{"compound": "Rh2FeGa", "space_group": "I4/mmm", "method": "DFT (r2SCAN)", "largest local moment [Bohr magnetons]": 3.41, "net magnetization [T]": 0.98, "magnitude of the spin polarization at the Fermi level [%]": 49, "lowest energy among non-FM spin configurations, referenced to FM [meV per magnetic atom]": 129}